{"compound": "bare Ru(0001) surface", "system": "surface Ru atom (bonded to 9 Ru, and to Nb of the adsorbate; 0.1 Å below the adsorbate-free surface's top heavy atom) beside intact adsorbed NbCl5, coverage 0.99 per nm²", "method": "PBEsol ΔSCF on r²SCAN+rVV10 geometries", "remark": "its lab check passed, but had no case like this", "Ru 3d5/2 core-level binding energy (CLBE, Fermi-level reference, aligned to one measured peak) [eV]": 279.64, "Ru 3d5/2 binding energy shift relative to the substrate peak [eV]": -0.35}